DFT results

1. EuSb2O4Cl in P4/mmm: r2SCAN formation energy -1.98 eV/atom
2. Fe3Sb2 in P-6m2: r2SCAN density 8.07 g/cm³, energy above competing phases 186 meV/atom, cohesive energy 3.63 eV/atom, states at Fermi level 0.53 per eV per atom
3. SnClF in Pnma: HSE06 calculated least direct gap 4.14 eV
4. KSbS2 in Cc: r2SCAN+rVV10 volume 27.8 Å³/atom